HfTaNbTe6 in Cm, #8
functional: SOGGA
remark: doubtful: it includes the strain energy of another functional's geometry
mixing enthalpy with respect to C2/m HfTa2Te6 and C2/m HfNb2Te6: -1.172 meV atom⁻¹